First-principles data

crystal & symmetry & system & method & conduction-band effective mass [m_e] \\
\hline
LiNiMnO$_{4}$ & Imma, no. 74 & - & r2SCAN+U & 2.34 \\
KCu2NbS4 & Ama2 & carriers: both & HSE06 with spin-orbit coupling where it matters, over all directions & 2.32 \\